Calculated properties

amorphous zirconium-silicon-oxygen (16.7 at.% Zr, 16.7 at.% Si and 66.7 at.% O), Cu interstitial, mean value across sites, Fermi level pinned to the valence band edge, Cu reservoir: fcc metal | r2SCAN meta-GGA (remark: the same calculation in HSE06 failed its lab check; a learned potential made the glass) | defect formation energy (q = +3): -2.31 eV | defect formation energy (q = +2): -2.57 eV | defect formation energy (q = +1): -1.44 eV | defect formation energy (q = 0): 2.47 eV | defect formation energy (q = -1): 6.11 eV
amorphous hafnium-silicon-oxygen (16.7 at.% Hf, 16.7 at.% Si and 66.7 at.% O), Al replacing Si, averaged over sites, Fermi level at the valence band maximum, referenced to fcc Al and bulk elemental Si | r2SCAN meta-GGA (remark: the same calculation in HSE06 failed its lab check; a learned potential made the glass) | defect formation energy (q = 0): 1.86 eV | defect formation energy (q = -1): 2.39 eV